Computed values

tetragonal WCr₄ in I4/m, no. 87, neutral hydrogen interstitial defect, W-rich limit, 25-atom supercell | SCAN (remark: doubtful: it includes the strain energy of another functional's geometry) | formation energy 0.3 eV
In3Te4 in R-3m | r2SCAN+rVV10 | unit cell dimension a 4.285 angstrom | c 40.83 angstrom [observed: a = 4.27, c = 40.9 Å (hR7)]
(001) triclinic Pb₅Sn₂S₇ surface in P1̄, no. 2, film 9.2 angstroms in thickness | SOGGA | ionisation energy 4.6 eV
monoclinic Sn₃Se₄ in C2/m, no. 12 | MACE-MPA-0 (machine-learned potential) | lowest ω_opt(Γ) (< 0 if imaginary) 44.87 1/cm
rhombohedral MgSc₂Hf in R3̄m, no. 166, neutral scandium-on-hafnium antisite, pure-element reservoirs, 36-atom supercell | PET-MAD-S 1.6 (machine-learned potential) | formation energy 0.1 eV
MnNi4Si5Ge in Cm | GGA-PBEsol | formation enthalpy -0.3 eV atom⁻¹
shandite-type Pd₃Pb₂Se₂, germanium incorporated on the lead sublattice (6-fold site), substitution level 1/8 | rev-vdW-DF2 | D(E) averaged from about 0.4 eV below to about 0.4 eV above EF 0.388 states/eV per atom
(010) monoclinic Ba₂ZnNAs surface in P2₁/m, no. 11, film 8.3 angstroms in thickness | r2SCAN+D3(BJ)-ATM+SOC (remark: doubtful: it includes the strain energy of another functional's geometry) | γ_surf 0.9 J/m^2
trigonal BaLa₂Se₃ in P3̄m1, no. 164, neutral lanthanum-on-barium antisite, pure-element reservoirs, 24-atom supercell | GGA-PBEsol | formation energy 0.3 eV
rhombohedral BaPdAg₂Ga₄ in R3̄m, no. 166 | GGA-PBEsol | incompressibility 66 GPa
Heusler TiCu₂In in Fm3̄m, no. 225, neutral copper-on-titanium antisite, 32-atom simulation cell | GGA-PBEsol | D(E) averaged from about 0.4 eV below to about 0.4 eV above EF 0.471 states/eV per atom
Co in Fm-3m, (111) surface, 10.0 Å film | GGA-PBEsol (remark: doubtful) | MAE per atom (> 0 for easy axis) 0.030 meV atom⁻¹ | E_MCA/A of the film (> 0 for easy axis) 0.464 mJ/m²
BaGa5 in P6/mmm, (11-20) surface, 9.1 Å film | rev-vdW-DF2 | workfunction 3.4 eV
orthorhombic FeRuCoNi in Fmmm, no. 69 | GGA-PBEsol | density ρ 10.16 g/cc | avg. NN distance rNN 2.483 angstrom | unit cell dimension a 4.987 angstrom | lattice constant b 7.189 angstrom | c 10.01 angstrom | average bond length from Ru to its 12 closest atoms 2.516 angstrom
rhombohedral HfSn₂S₃Se₃ in R3, no. 146, neutral hafnium vacancy, 36-atom simulation cell | r2SCAN+D3(BJ) | total magnetization of the cell 4 μ_B | maximum atom-resolved spin moment 0.590 μ_B
tetragonal Nb₄Sn₃ in I4/mmm, no. 139, gallium incorporated on the tin sublattice (14-fold site), substitution level 1/15 | r²SCAN | D(E) averaged from about 0.4 eV below to about 0.4 eV above EF 0.540 states/eV per atom
(110) chalcopyrite CdSiSb₂ surface, film 4.5 angstroms in thickness | WC | ionisation energy 4.9 eV
Y₅RuCu₄, thin film exposing the (110) face, approximately 7 Å thick, with Au on the outermost Cu sites | r²SCAN | workfunction 3.5 eV
hexagonal LiBeAs in P6₃mc, no. 186 | HISS | computed VBM–CBM gap 2.2 eV
PbSe2 in Pa-3, Cl substituting for Se, 1 in 16 | r²SCAN | unit cell dimension a 7.211 angstrom | mean separation between the doped site and its nearest neighbour (NN) 2.891 angstrom | volumetric strain based on volume per atom -0.790 %
MoSi2 in Pnma, (001) surface, 8.4 Å film | BLYP | workfunction 3.5 eV [observed: MoSi2 (I4/mmm): work function = 4.73 eV]
monoclinic La₂NiZnO₆ in C2/m, no. 12, neutral hydrogen interstitial defect, 40-atom simulation cell | GGA-PBEsol (remark: doubtful: the moment doesn't fit the electron count, so bands are partly filled on this k-mesh) | total magnetization of the cell 0.794 μ_B | maximum atom-resolved spin moment 0.232 μ_B
(100) tetragonal HfRhPtIn surface in I4̄m2, no. 119, film 8.4 angstroms in thickness | r2SCAN+SOC (remark: doubtful: it includes the strain energy of another functional's geometry) | γ_surf 1.8 J/m^2
monoclinic ordered Cd₀.₅Hg₀.₅S₀.₂₅Te₀.₇₅ in Cm, no. 8 | GGA-PBEsol | incompressibility 44 GPa
CaPb₂Te₃, thin film exposing the (010) face, approximately 10 Å thick, with Ba on the outermost Ca sites | DFT-LDA | computed minimum vertical band gap 1.168 eV
(010) monoclinic Ba₂HgO₂Br₂ surface in C2/m, no. 12, film 10.6 angstroms in thickness | HSE | computed minimum vertical band gap 4.386 eV
IrCo2AgAl4 in R-3m | BEEF-vdW | D(E) averaged from about 0.2 eV below to about 0.2 eV above EF 0.639 states/eV per atom
tetragonal Mn₂IrPtSn₂ in P4̄m2, no. 115 | HSE | average volume per atom 20 Å³/atom
Pd7Ag5 in Pmm2 | r²SCAN | unit cell dimension a 2.806 angstrom | lattice constant b 8.409 angstrom | c 8.028 angstrom
trigonal K₂PbSnAs₂ in P3m1, no. 156 | HSE | unit cell dimension a 4.199 angstrom | c 12.84 angstrom | density ρ 4.694 g/cc | avg. NN distance rNN 2.943 angstrom | shortest interatomic distance 2.749 angstrom
monoclinic NbSn₂Te₃SSe₂ in Cm, no. 8 | HSE06+D3(BJ) | computed VBM–CBM gap 0.0 eV
FeSbS in P21/c | HSE | formation enthalpy -0.1 eV atom⁻¹